At the DFT-HSE06 level, HfTaNb (P3m1) shows an electronic DOS in a window of about ±0.2 eV centered on the Fermi energy of 0.994 states/eV per atom and an average Fermi velocity of 3.551 10⁵ m/s.

According to rVV10, HfZrSe2Te2 (Cm) (biaxially strained by -3% in the (100) plane) has an electronic DOS in a window of about ±0.2 eV centered on the Fermi energy of 0.261 states/eV per atom, an energy difference ΔE with respect to the unstrained lattice of 16.44 meV atom⁻¹ and a ⟨σ_∥⟩ (tension positive) of -3.091 GPa.

At the DFT-r2SCAN level, SrPtZn (P63/mmc) (lattice fixed to that of BaPtZn) (remark: doubtful) shows an electronic DOS in a window of about ±0.2 eV centered on the Fermi energy of 0.410 states/eV per atom.

According to DFT-HSE06, NbW3Mo2C3 (P3m1) has an electronic DOS in a window of about ±0.2 eV centered on the Fermi energy of 0.404 states/eV per atom.

According to DFT-HSE06, ScZrW4 (F-43m) has an electronic DOS in a window of about ±0.2 eV centered on the Fermi energy of 0.584 states/eV per atom.

At the DFT-HSE06 level, MoIr (P4/mmm) shows an electronic DOS in a window of about ±0.2 eV centered on the Fermi energy of 0.336 states/eV per atom and an average Fermi velocity of 10.31 10⁵ m/s.

At the DFT-r2SCAN level, La3YSb4 (Cmmm) shows an electronic DOS in a window of about ±0.2 eV centered on the Fermi energy of 0.083 states/eV per atom.

At the WC level, Ba4ZnAl (P4/mmm) (remark: doubtful) shows an electronic DOS in a window of about ±0.2 eV centered on the Fermi energy of 0.796 states/eV per atom.

At the DFT-PBEsol level, Hf2ZrTiN4 (P-6m2) shows an electronic DOS in a window of about ±0.2 eV centered on the Fermi energy of 0.276 states/eV per atom, a G_VRH of 160.5 GPa, a Young's modulus E in the Hill approximation of 402.7 GPa, an elastic stiffness c11 of 528.1 GPa, an elastic stiffness c12 of 148.8 GPa and an elastic stiffness c13 of 132.3 GPa.

At the DFT-PBEsol level, In5N3As2 (R3m) shows an electronic DOS in a window of about ±0.2 eV centered on the Fermi energy of 0.161 states/eV per atom.

At the BLYP level, CoCu2In2 (P3m1) (at 4 gigapascals) shows an electronic DOS in a window of about ±0.2 eV centered on the Fermi energy of 0.769 states/eV per atom.

According to r²SCAN+rVV10, WTlOBr4 (C2/m) (+1.6% biaxial strain in (100), no Poisson relaxation) has an electronic DOS in a window of about ±0.2 eV centered on the Fermi energy of 0.876 states/eV per atom and a ⟨σ_∥⟩ (tension positive) of 2.322 GPa.